Calculated properties

| crystal | symmetry | case | method | remark | core-level Zn 2p binding-energy shift (relative to the perfect crystal) [eV] | initial-state part of the Zn 2p shift (relative to the perfect crystal) [eV] | final-state (screening) part of the Zn 2p shift (relative to the perfect crystal) [eV] |
|---|---|---|---|---|---|---|---|
| InGaZnO4 | P2/m | interstitial F, Ga and Zn ordered in rows, charge -1, atom: Zn with 5 O at 1.99 to 2.30 Å and 1 F at 2.02 Å, 2.0 Å from the defect | r2SCAN ΔSCF | such values missed their lab check, which had only other elements | -0.45 | -0.63 | 0.18 |